Computed values

At the r2SCAN level, Al₃Ge₂IrY₃ [P-62m, hexagonal] shows a B0 of 103 GPa. According to r2SCAN+rVV10, In₂Mg₃S₆ [R3, rhombohedral] has an elastic modulus c11 of 60.5 GPa, an elastic modulus c12 of 30.2 GPa, an elastic modulus c13 of 25.2 GPa, an elastic modulus c33 of 70.2 GPa, an elastic modulus c44 of 16.8 GPa and an elastic modulus c14 of -0.2 GPa. At the r2SCAN level, Ge₃IrSc₃ [Cmcm, orthorhombic] shows a number of electrons in occupied 4p states per Ge atom of 3.1 and a centre of gravity of the occupied Ge 4p states with respect to the Fermi energy of -3.52 eV. At the r2SCAN level, CaPdSr [Pnma, orthorhombic] shows an absolute value of eQV_zz/h at the calcium nucleus of 0.345 MHz, a highest nuclear quadrupole resonance frequency of calcium of 0.072 MHz, a principal EFG component Vzz at the Pd site of -3.31 ×10²¹ V/m², an EFG asymmetry parameter η at the Pd site of 0.59, an absolute value of eQV_zz/h at the palladium nucleus of 52.9 MHz and a highest nuclear quadrupole resonance frequency of palladium of 15.0 MHz. According to r2SCAN+rVV10, RbPo [Pbam] has a mean Bader charge on rubidium atoms of 0.75 e and a mean Bader charge on polonium atoms of -0.75 e. At the r2SCAN level, Cr₅Mo₃ [Cmmm, orthorhombic] shows a ρ × λ (worst axis) of 16.8 ×10⁻¹⁶ Ω m² and a transport spin polarisation of 5 %. At the r2SCAN+U+rVV10 level, Cl₄CuPt [C2/c, monoclinic] shows an E_above_hull of 59 meV/atom, a ρ of 4.80 g/cm³ and an energy of formation including the spin-orbit interaction of -0.582 eV atom⁻¹. According to r2SCAN, AgMgSn₂ [P4/mmm, tetragonal] has a N(EF) including spin-orbit coupling of 0.33 per eV per atom. According to HSE06, Cl₆KMo₂O₂ [C2/m, monoclinic] has a theoretical bandgap energy of 0.00 eV. According to r2SCAN+U, Sc2VMoO6 [R3] has an electron DOS effective mass of 40 mₑ, an effective conduction band density of states (300 K) of 6.3e+21 cm⁻³, a ΔE to next CB (same spin) of 0.66 eV, an effective mass of holes of 34 mₑ, a hole density-of-states effective mass of 22 mₑ and a valence band effective density of states Nv at 300 K of 2.6e+21 cm⁻³. At the r2SCAN level, Ba₈In₂P [C2/m, monoclinic] shows a number of electrons outside the atoms per formula unit of 0.27. According to r2SCAN, MoPd3Pt4 [I4/mmm] has a L* value of 86, a colour parameter a* of 2, a CIELAB yellow-blue coordinate b* of 1 and a C* of 3. At the r2SCAN level, InV₅ [Cmmm, orthorhombic] shows an electronic density of states at the Fermi level N(EF) of 0.59 per eV per atom. According to r2SCAN, Al₉Ba₂Ir₃ [Cmcm, orthorhombic] has a mean atoms-in-molecules (AIM) basin volume for Ba of 23.6 Å3, a mean atoms-in-molecules (AIM) basin volume for Ir of 38.0 Å3 and a mean atoms-in-molecules (AIM) basin volume for Al of 11.0 Å3. At the r2SCAN level, P₆TiY₅ [C2/m, monoclinic] shows an elastic modulus c11 of 181 GPa, an elastic modulus c12 of 46.3 GPa, an elastic modulus c13 of 59.5 GPa, an elastic modulus c22 of 182 GPa, an elastic modulus c23 of 60.1 GPa and an elastic modulus c33 of 168 GPa. At the r2SCAN level, Fe₄Zn₃ [I4/mmm, tetragonal] shows a Drude plasma frequency of 4.45 eV, an rms band velocity at the Fermi level of 4.17 ×10⁵ m/s, a figure of merit ρ0λ of 11.5 ×10⁻¹⁶ Ω m², a minimum unscreened plasma frequency of 2.10 eV, a maximum plasma frequency of 5.25 eV and a ρ × λ (best axis) of 8.38 ×10⁻¹⁶ Ω m².